Simulation summary

ωB97M-V/SMD//B3LYP-D4 predicts that the second transition state in the aqueous cleavage of the Si-H bond of SiH2(NH2)-H (a cluster model of hydrogen-rich nitride or polysilazane) by OH⁻ (3 further explicit waters, etchant at 1 mol/L, associative path; at this point: H transfer) has a bond order (Wiberg) of the Si–H linkage to the departing fragment of 0.85, an IAO atomic charge at the Si centre of 1.01 e and a partial charge on the leaving hydrogen from intrinsic atomic orbital analysis of -0.25 e.